Computed values

compound & symmetry & method & result & experimental value \\
\hline
SrPd$_{2}$As$_{2}$ & P4/mmm & DFT-r2SCAN & electrons per atom (filled shells, Pd 4d) 9.3; band centre from the Fermi level (filled shells, Pd 4d) -2.96 eV; electrons per atom (filled shells, As 4s) 1.7; band centre from the Fermi level (filled shells, As 4s) -11.40 eV; electrons per atom (filled shells, As 4p) 3.8; band centre from the Fermi level (filled shells, As 4p) -3.73 eV & - \\
Ca$_{4}$PbSn & P4/mmm & DFT-r2SCAN & energy above hull 14 meV/atom; cohesive energy 3.13 eV/atom; density 3.73 g/cm³; formation energy with spin-orbit coupling -0.737 eV/atom & - \\
RhPd5 & P4/mmm & DFT-r2SCAN & width of hyperbolic range 0.00 eV; mean interband ε2 from 800 to 2500 nm 52 & - \\
ZrAu$_{5}$ & P-62m & DFT-r2SCAN & mean Bader basin volume (Zr) 12.9 Å³; mean Bader basin volume (Au) 19.1 Å³ & - \\
Na$_{2}$Al$_{2}$SiS$_{6}$ & Cc & DFT-HSE06 & calculated least direct gap 4.34 eV; calculated band gap with spin-orbit coupling 4.32 eV & - \\
CaMg$_{2}$OsH$_{8}$ & P-3m1 & DFT-r2SCAN & mean Bader charge (Ca) 1.56 e; mean Bader charge (Mg) 1.68 e; mean Bader charge (Os) -0.43 e; mean Bader charge (H) -0.56 e & - \\
4H-ZnS & P63mc & GW (G0W0 from r2SCAN) & calculated least direct gap 3.71 eV; quasiparticle weight at valence top 0.78; quasiparticle weight at conduction bottom 0.82; calculated band gap with spin-orbit coupling 3.70 eV; calculated least direct gap with spin-orbit coupling 3.70 eV & band gap = 3.85 eV (4H) \\
Nb$_{3}$V$_{2}$Ge$_{3}$ & P6$_{3}$/mcm & DFT-r2SCAN & volume 15.4 Å³/atom & - \\